{"compound": "RuOF4·(CH3)3CNH2 reactant complex preceding gas-phase protolysis to RuO((CH3)3CNH)F3 + HF", "system": "singlet state", "method": "ωB97X-D3(BJ)", "Ru–F distance (bond broken in the reaction) [Å]": 1.87, "ruthenium-fluorine bond order from Mayer analysis for the bond that the reaction breaks": 0.78, "H–N distance (bond broken in the reaction) [Å]": 1.02, "hydrogen-nitrogen bond order from Mayer analysis for the bond that the reaction breaks": 0.94, "Ru–N distance (bond formed in the reaction) [Å]": 2.13, "Mayer bond order of the new Ru–N bond made by the reaction": 0.60}